When the (O$_{\mathrm{C}}$ + S$_{\mathrm{C}}$) complex in diamond (carbon) (Cs geometry, charge q = +1) is calculated with PBEsol at r²SCAN's lattice, the mean O–C distance (defect O to 2 C neighbours) is 1.396 Å and the mean S–C distance (defect S to 3 C neighbours) is 1.699 Å.